rev-vdW-DF2 predicts that the conversion of adsorbed Ir(acac)3 into adsorbed Ir(acac)2 plus adsorbed acac on Ir(211) covered beforehand with 5.5 NH per nm² (1.82 nm² cell, acac: acetylacetonate) (remark: this method missed its lab check on clean surfaces' barriers; the layer rearranges into a higher form than its reference, and a lower one may exist; the search may have missed a lower arrangement of the layer; DFT didn't follow the whole path) has an activation barrier from the adsorbed reactant of 1.97 eV and an energy of the transition state relative to the gas-phase reactant of 0.67 eV.
optB88-vdW//rev-vdW-DF2 predicts that CH3CH2I(ads) → CH3CHI(ads) + H(ads) on acetylacetonate-covered Rh(111) (1.9 ligands/nm²) (1.57 nm² cell, acac: acetylacetonate) (remark: the same calculation in rev-vdW-DF2 missed its lab check on clean surfaces' barriers) has an activation barrier from the adsorbed reactant of 0.95 eV and a reverse activation barrier from the separately adsorbed products of 0.82 eV.
RPBE//rev-vdW-DF2 predicts that the reaction chd* → cyclo[CH2CHCHCHCHCH]* + H* on Ru(0001) precovered with 1.3 hfac per nm² (1.59 nm² cell, chd: 1,3-cyclohexadiene, hfac: hexafluoroacetylacetonate) has an activation barrier from the adsorbed reactant of 0.09 eV.